Compound	Space group	Case	Theory	Remark	Result
Nb15In	#221	neutral In_{Nb} (site 2 of 4), calculated in a cell of 32 atoms	HSE06	-	density of states within about 0.4 eV of the Fermi level 0.821 states/eV per atom
ordered HfTa2.5Nb0.5C4	#160	-	r2SCAN+SOC	doubtful: it includes the strain energy of another functional's geometry	formation energy -0.85 eV per atom